Calculations on a palladium substitutional (PdC) in carbon (C) (space group Fd-3m, #227) (charge 0, spin 1, about C3v symmetry, nucleus: C with 4 C at 1.52 to 1.55 Å, 3.87 Å from the atom with the most spin, mean of 3 alike) with r²SCAN on HSE06 geometries (remark: in a test radical the isotropic part was over 25% off the all-electron value) yield an isotropic ¹³C hyperfine coupling a of 11.2 MHz and an axial ¹³C hyperfine coupling b (A∥ = a + 2b) of 1.26 MHz.